Computed values

Formula & Case & Functional & Remark & Result \\
\hline
otherwise clean Si(001)-2×1 with one C atom at the nearest like top-layer site not bonded to the site & reaction H* + H* → H2(g) (recombinative desorption) at neighbouring atoms of two dimers in one row (Si-H and Si-H), 2.36 nm² cell & r2SCAN+rVV10 & not checked against measurements; a bare dimer is flat rather than buckled in some state; a state with two lone dangling bonds may have a lower, spin-polarized form & reaction energy (to the separated products) 2.01 eV; reaction energy (to the adsorbed products, before desorption) 2.08 eV \\
[Fe(NO$_3$)$_2$(H$_2$O)$_4$]⁺ dissolved in water & octahedral, sextet, ligand bound by 2 O; ligand, in any protonation state: nitrate & B3LYP-D4/C-PCM with no outer waters & - & highest harmonic wavenumber 3800 cm-1 \\
amorphous Si3N4 with 4.3 NH2 and 4.3 NH per nm² & tetrakis(dimethylamido)hafnium adsorbed on a full inhibitor layer of butanoic acid (bound by nPrCOOH + NH2* → C4H7O2* + NH3; 4.3 per nm²), 1.16 nm² cell & optB88-vdW//r2SCAN+rVV10 & not checked against measurements; one patch of a glass that a learned potential made; the slab has a lower form & molecular adsorption energy (negative if bound) -1.03 eV \\
Cu adatom at a close-packed step edge on Cu(100) & - & transition-state theory on r2SCAN+rVV10 & this method missed its lab check on barriers; the prefactor is assumed, and may be tenfold off & rate per path of descending the step by exchange (25 °C) 190 s⁻¹; rate per path of descending the step by exchange (100 °C) 23000 s⁻¹; rate per path of descending the step by exchange (250 °C) 5.1e+06 s⁻¹; rate per path of descending the step by exchange (400 °C) 1e+08 s⁻¹ \\